Compound; Symmetry; Case; Theory; Remark; Result
clean Ru(0001) surface; -; "surface Ru atom (bonded to 9 Ru, and to F of the adsorbate; 0.1 Å above the adsorbate-free surface's top heavy atom; one of 7 alike) beside the adsorbed product of the step MoF6 → MoF5* + F*, adsorbed at a surface density of 0.99 × 10¹⁴ per cm²"; r2SCAN on r2SCAN+rVV10 geometries; the product may have lower forms; "initial-state Bader charge of Ru (no core hole) 0.19 e; final-state partial charge on Ru from Bader analysis, including the charge of the core hole -0.10 e; initial-state ΔBE(Ru 3d5/2) range across like atoms (max − min) 0.07 eV"
single interstitial Ru atom in a-InGaZnO4; -; charge state +4, averaged over the lowest-energy site in each cell; r2SCAN; a learned potential made the glass; "net Bader charge of Ru 1.84 e; total magnetic moment 2 Bohr magnetons"
tetragonal TaTiN2; I41/amd, #141; Ru_Ta, ordered alloy; r2SCAN; -; "Ru Bader charge 0.19 e; Ru magnetic moment 0.0 Bohr magnetons; relaxation volume 4.7 Å3; nearest Ru–N separation 1.95 Å; nearest Ru–Ti separation 2.49 Å"
pristine RuAl(110); -; "surface Ru atom (bonded to 6 Al and 4 Ru, and to O of the adsorbate; 0.1 Å above the adsorbate-free surface's top heavy atom) beside intact adsorbed SiMe3(OMe), adsorbed at a surface density of 1.00 × 10¹⁴ per cm²"; r2SCAN on r2SCAN+rVV10 geometries; at best metastable, as a reacted form is lower; "initial-state Bader charge of Ru (no core hole) -1.51 e; final-state partial charge on Ru from Bader analysis, including the charge of the core hole -1.37 e"
bare Ta(110); -; "Ru atom (in C8H10O2Ru; bonded to 6 C, and to Ta of the surface) of the adsorbed product of the step Ru(dmbd)(CO)3 → Ru(dmbd)(CO)2* + CO* (dmbd = 2,3-dimethylbutadiene), coverage 0.81 per nm²"; r2SCAN on r2SCAN+rVV10 geometries; the product may have lower forms; "initial-state Bader charge of Ru (no core hole) 0.38 e; final-state partial charge on Ru from Bader analysis, including the charge of the core hole 0.06 e; adsorbate Bader electron gain in the core-hole state (overstates charge transfer) 0.97"
an extra Ru atom in amorphous La2O3; -; charge +3, mean over cells' lowest sites; r2SCAN; a learned potential made the glass; "net Bader charge of Ru 1.35 e; total magnetic moment 2.3 Bohr magnetons"
hexagonal Re; P63/mmc, #194; Ru_Re; r2SCAN; -; "Ru Bader charge -0.28 e; Ru magnetic moment 0.0 Bohr magnetons; relaxation volume -1.3 Å3; nearest Ru–Re separation 2.72 Å"
single interstitial Ru atom in a-AlN; -; charge state 0, averaged over the lowest-energy site in each cell; r2SCAN; a learned potential made the glass; "net Bader charge of Ru -0.57 e; total magnetic moment 1.3 Bohr magnetons"